Calculated properties

Calculations on Tm2ReB6 in Pbam with r²SCAN yield a states at Fermi level with spin-orbit coupling of 0.18 per eV per atom.

With r²SCAN, we obtain for the scandium gold sulfide Sc7Au2S2 in Imm2, no. 44 a states at Fermi level with spin-orbit coupling of 0.61 per eV per atom.

With r²SCAN, we obtain for Y4SbS2 in Cmcm, no. 63 a states at Fermi level with spin-orbit coupling of 0.32 per eV per atom.

With r²SCAN, we obtain for MnCoPtGa intermetallic in F-43m, no. 216 a states at Fermi level with spin-orbit coupling of 0.26 per eV per atom.

Calculations on HfMn4Sn in F-43m with r²SCAN yield a states at Fermi level with spin-orbit coupling of 0.69 per eV per atom.

Calculations on BaPtAuBiSb in P21/m, no. 11 with r2SCAN+rVV10 yield a states at Fermi level with spin-orbit coupling of 0.27 per eV per atom.

Calculations on Ta5Mo4Ir intermetallic in P4/mmm, no. 123 with r²SCAN yield a states at Fermi level with spin-orbit coupling of 0.50 per eV per atom.

With r²SCAN, we obtain for the dysprosium iridium germanide DyIrGe2 in Immm, no. 71 a states at Fermi level with spin-orbit coupling of 0.29 per eV per atom.